{"formula": "monoclinic Y₃Sc₃In₂N₈", "sg": "P2/m", "case": "neutral In vacancy defect (Vac_In) (site 2 of 2), 32 atoms per supercell", "xc": "r2SCAN+rVV10", "total magnetic moment per cell [μ_B]": 2.996, "largest atomic spin magnetic moment [μ_B]": 0.381}